Simulation summary

| Compound | System | Method | Remark | Static permittivity perpendicular to c (at fixed strain) | Static permittivity along c (at fixed strain) |
|---|---|---|---|---|---|
| wurtzite-type AlN with magnesium substituted on 4.17% and tin on 4.17% of the cation sites | stress-free, Al$_{44}$Mg$_{2}$Sn$_{2}$N$_{48}$ SQS supercell, one configuration | r2SCAN+rVV10 | - | 7.94 | 9.41 |
| wurtzite AlN with Mg on 12.5% of the cation sites and Zr on 12.5% of the cation sites, with the dopants confined to every second basal plane | stress-free, Al36Mg6Zr6N48 cell | GGA-PBEsol | - | 9.75 | 11.72 |
| wurtzite Al0.75Sc0.25N with Mg on 4.17% of the cation sites and Hf on 4.17% of the cation sites | stress-free, one quasi-random Al32Sc12Hf2Mg2N48 cell | r²SCAN | - | 9.32 | 12.64 |
| wurtzite GaN with 16.7% In on the cation sublattice | (0001) film, -2% biaxial strain, one Ga$_{40}$In$_{8}$N$_{48}$ SQS | r²SCAN | not checked against measurements | 9.63 | 11.03 |
| wurtzite ZnO with Ca on 33.3% of the cation sites | stress-free, one quasi-random Zn32Ca16O48 cell | LDA | not checked against measurements | 8.48 | 10.87 |
| wurtzite-type AlN with boron substituted on 4.17% and yttrium on 4.17% of the cation sites | stress-free, Al$_{44}$B$_{2}$Y$_{2}$N$_{48}$ SQS supercell, one configuration | HSE | - | 8.38 | 9.70 |
| wurtzite-type AlN with zinc substituted on 16.7% and vanadium on 8.33% of the cation sites | stress-free, Al$_{36}$Zn$_{8}$V$_{4}$N$_{48}$ SQS supercell, one configuration | r2SCAN+rVV10 | the gap is narrow, which makes responses unsure | 9.68 | 11.54 |
| wurtzite AlN | (0001) film at -3% biaxial strain | LDA | not checked against measurements | 7.66 | 9.00 |
| wurtzite-type Al$_{0.75}$Sc$_{0.25}$N with zinc substituted on 4.17% and zirconium on 4.17% of the cation sites | stress-free, Al$_{32}$Sc$_{12}$Zr$_{2}$Zn$_{2}$N$_{48}$ SQS supercell, one configuration | r²SCAN | - | 9.61 | 12.96 |
| wurtzite-type GaN with beryllium substituted on 12.5% and titanium on 12.5% of the cation sites | stress-free, Ga$_{36}$Be$_{6}$Ti$_{6}$N$_{48}$ SQS supercell, one configuration | r2SCAN+rVV10 | not checked against measurements | 10.93 | 13.16 |
| wurtzite GaN with 8.33% Fe on the cation sublattice | stress-free, Ga$_{44}$Fe$_{4}$N$_{48}$ SQS supercell, one configuration | HSE | not checked against measurements | 9.61 | 10.69 |
| wurtzite GaN with 16.7% Gd on the cation sublattice | (0001) film, -1% biaxial strain, one Ga$_{40}$Gd$_{8}$N$_{48}$ SQS | r²SCAN | not checked against measurements | 10.71 | 12.44 |
| wurtzite-type AlN with magnesium substituted on 16.7% and silicon on 16.7% of the cation sites | (0001) film, -3% biaxial strain, one Al$_{32}$Mg$_{8}$Si$_{8}$N$_{48}$ SQS | LDA | not checked against measurements | 7.99 | 9.31 |
| wurtzite AlN with Zr on 6.25% of the cation sites and compensating vacancies on 2.08% of the cation sites | stress-free, one quasi-random Al44Zr3N48 cell | r²SCAN | - | 8.37 | 11.71 |
| wurtzite-type AlN with indium substituted on 4.17% and lutetium on 4.17% of the cation sites | stress-free, Al$_{44}$In$_{2}$Lu$_{2}$N$_{48}$ SQS supercell, one configuration | r²SCAN | - | 8.15 | 9.70 |
| wurtzite-type GaN with zinc substituted on 4.17% and zirconium on 4.17% of the cation sites | stress-free, Ga$_{44}$Zn$_{2}$Zr$_{2}$N$_{48}$ SQS supercell, one configuration | r²SCAN | not checked against measurements | 10.01 | 11.33 |
| wurtzite ZnO with gallium substituted on 8.33% of cation sites and a compensating cation-vacancy concentration of 4.17% of cation sites | stress-free, Zn$_{42}$Ga$_{4}$O$_{48}$ SQS supercell, one configuration | r2SCAN+rVV10 | not checked against measurements | 8.69 | 9.94 |
| wurtzite GaN with In on 8.33% of the cation sites | (0001) film at +3% biaxial strain, one quasi-random Ga44In4N48 cell | GGA-PBEsol | not checked against measurements | 11.61 | 12.10 |
| wurtzite Al$_{0.83}$Sc$_{0.17}$N with 4.17% Y on the cation sublattice | stress-free, Al$_{38}$Sc$_{8}$Y$_{2}$N$_{48}$ SQS supercell, one configuration | HSE | - | 8.83 | 11.18 |
| wurtzite Al$_{0.67}$Sc$_{0.33}$N with 8.33% La on the cation sublattice | (0001) film, -2% biaxial strain, one Al$_{28}$Sc$_{16}$La$_{4}$N$_{48}$ SQS | GGA-PBEsol | not checked against measurements | 11.93 | 15.16 |
| wurtzite Al$_{0.75}$Sc$_{0.25}$N with 16.7% Ga on the cation sublattice | stress-free, Al$_{28}$Sc$_{12}$Ga$_{8}$N$_{48}$ SQS supercell, one configuration | GGA-PBEsol | - | 9.90 | 12.75 |
| wurtzite Al$_{0.75}$Sc$_{0.25}$N with 25% Ga on the cation sublattice | stress-free, Al$_{24}$Sc$_{12}$Ga$_{12}$N$_{48}$ SQS supercell, one configuration | LDA | - | 9.83 | 12.45 |
| wurtzite-type Al$_{0.67}$Sc$_{0.33}$N with zinc substituted on 8.33% and hafnium on 8.33% of the cation sites | stress-free, Al$_{24}$Sc$_{16}$Hf$_{4}$Zn$_{4}$N$_{48}$ SQS supercell, one configuration | r²SCAN | - | 10.17 | 15.72 |
| wurtzite Al0.67Sc0.33N with Ga on 8.33% of the cation sites | (0001) film at +1% biaxial strain, one quasi-random Al28Sc16Ga4N48 cell | r²SCAN | not checked against measurements | 9.77 | 13.93 |